Simulation summary

Task: estimate the DFT (PBEsol) result for magnesium replacing nickel at a Σ9 (221)/[1-10] symmetrical tilt grain boundary in NiAl with the CsCl structure (1.35 solute atoms per nm²) (remark: not checked against measurements; a lower structure may exist).
Answer: segregation energy from the same sort of site in bulk NiAl (negative if bound) (most stable site) -0.62 eV